Crystal  Symmetry  Case  Theory  Remark  Density of states N(E) averaged over approximately EF ± 0.4 eV [states/eV per atom]
L12 NiPt3  Pm-3m  -  GGA-PBEsol  doubtful: the average over energy may be far from the value at the Fermi level itself, and can even change the other way  1.448
trigonal HfNbSnS6 (hafnium niobium tin sulfide)  #156  -  r2SCAN+D3(BJ)  -  0.237
hexagonal pentatitanium trisilicide  -  Ge at the Si position (GeSi), 16.7% Ge substitution  GGA-PBE  -  0.724
rhombohedral cobalt disilicide (CoSi2)  #166  Pt at the Co position (PtCo), 1-in-8 doping, with -1% equibiaxial strain parallel to (111)  DFT-LDA  -  0.314